Calculated properties

Task: estimate the HSE06 + spin-orbit coupling result for the junction between GaAs and In0.0625Al0.5625Ga0.375As0.3125P0.6875, (001) orientation, at the in-plane lattice constant of GaAs.
Answer: band offset CBM(second layer) − CBM(first layer) 0.020 eV, band offset VBM(first layer) − VBM(second layer) 0.553 eV, calculated band gap Eg of the first layer 1.304 eV and calculated band gap Eg of the second layer 1.878 eV

Q: What does r2SCAN with HSE06 band edges give for diamond(111) with a MgAg overlayer (remark: this method failed its lab check)?
A: The Schottky barrier height for electrons is 4.30 eV and the Schottky barrier height for holes is 1.00 eV.

Task: estimate the DFT (r2SCAN) result for crystalline TaVC2 deposited on a-HfO2, with 4.5 interfacial O atoms per nm² (remark: a learned potential made the glass).
Answer: work function of the separated electrode 5.168 eV

Q: What does r2SCAN+rVV10 give for a La2Si2O7(011) [P2_1/c]/NiSi2(110) [Fm-3m] stack (remark: this method missed its lab check)?
A: The film material's bulk static relative permittivity normal to the interface is 11.3 and the optical dielectric constant of the film's bulk crystal along the film normal is 3.26.